Simulation summary

When Ag substituting for Cu in KNaCuAs [P21/m] (1 in 8) is calculated with DFT (PBEsol), the energy of substitution is -0.10 eV.
When a nanosheet of TaPt2S2Se4 [No. 8] (1L) is calculated with v2-sregTM (remark: doubtful: the k-mesh, or the interpolation on it, may be too coarse), the average DOS within approximately ±0.2 eV of the Fermi level is 0.495 states/eV per atom.
When the point defect Cd_Ga in BaSr2GaO4F [No. 140] (1/4 substitution) is calculated with r2SCAN meta-GGA, the total magnetization of the cell is 1 μB and the largest atomic spin magnetic moment is 0.207 μB.
We ran DFT-LDA on Co substituting for Sb (site 3 of 3) in hexagonal Sb2Te [P-3m1] (1 in 24) and found that its energy of substitution is 1.73 eV.